crystal  space group  method  remark  result
Sc4SiAsSe2  P2/m, no. 10  r²SCAN  -  silicon electric field gradient (V_zz) 0.26 ×10²¹ V/m²; quadrupole asymmetry parameter for silicon 0.77; arsenic electric field gradient (V_zz) 0.25 ×10²¹ V/m²; quadrupole asymmetry parameter for arsenic 0.64; absolute value of the nuclear quadrupole coupling constant of arsenic 1.90 MHz; highest nuclear quadrupole resonance frequency of arsenic 1.01 MHz
UCo2Si2  I4/mmm, no. 139  r²SCAN  -  CIELAB lightness L* 76; a* value -2; colour coordinate b* 3; C* (CIELAB color) 4
Rb3Tl3MnCl8  R-3m  r²SCAN+U+rVV10  -  in-plane electron effective mass m*_ab 1.5 m_e; c-axis electron effective mass 1.2 m_e
HgScI3  C2/m, no. 12  r²SCAN+rVV10  -  theoretical smallest direct band-gap energy E_g,dir 1.95 eV; theoretical energy gap including spin-orbit interaction 1.76 eV
Nb5Ge2Sb  I4/mcm, no. 140  r²SCAN  -  Nb 4d electron count per atom (filled states) 4.4; DOS-weighted average of E − E_F over occupied Nb 4d states -2.63 eV; Ge 4s electron count per atom (filled states) 1.2; DOS-weighted average of E − E_F over occupied Ge 4s states -10.00 eV; Ge 4p electron count per atom (filled states) 2.8; DOS-weighted average of E − E_F over occupied Ge 4p states -4.10 eV
C20H36NiS8  P-1, no. 2  r²SCAN+rVV10  -  B_0 10 GPa
rhombohedral Pb3(PO4)2  -  r²SCAN+rVV10  -  ratio of bulk to shear moduli (K/G) 5.57; longitudinal elastic wave velocity (v_l) 3.64 km/s; transverse sound velocity 1.39 km/s; mean acoustic wave velocity 1.57 km/s; T_Debye 197 K; minimum lattice thermal conductivity 0.63 W/(m·K)
Ti3TaZn2  Pmmm, no. 47  r²SCAN  -  partial DOS of Ti 3d states at E_F per eV and Ti atom 0.97; partial DOS of Ta 5d states at E_F per eV and Ta atom 0.65; partial DOS of Zn 3d states at E_F per eV and Zn atom 0.014
Hf3RhIrCuAl3  P-6  r²SCAN  -  volume per atom 17 A^3/atom
La2Cr3O12  Fddd, no. 70  r²SCAN  -  volume per atom 16 A^3/atom
Cu3Mn(PO4)4  Pm  r²SCAN+U  elastically unstable  calculated density 3.44 g/cc
K3Cu3Ta2Se8  C2/c, no. 15  r²SCAN+rVV10  -  electron effective mass along the b axis 2.7 m_e; m_e* (8° from a*) 2.8 m_e; m_e* (8° from [001]) 11 m_e